{"compound": "ZrMoSe3Te", "space_group": "P3m1", "system": "[1-100], [0001] shear strain component = +3%", "method": "PBEsol+DMFT", "largest lasting magnetic moment of any d shell in the paramagnetic regime [Bohr magnetons]": 0.069, "instantaneous d-shell moment (maximum over sites) [Bohr magnetons]": 1.802, "QP mass enhancement": 1.024}
{"compound": "ramsdellite TiO2", "space_group": "Pnma", "system": "on the lattice of ZrO2", "method": "PBEsol+DMFT", "largest lasting magnetic moment of any d shell in the paramagnetic regime [Bohr magnetons]": 0.000, "instantaneous d-shell moment (maximum over sites) [Bohr magnetons]": 1.167}